Compound, Symmetry, Theory, Result
Ag2GeSiTe4, Fmm2, r2SCAN, E_form -0.04 eV per atom
La2Sc3, R-3m, PET-OMat-S (machine-learned potential), bulk modulus 36 GPa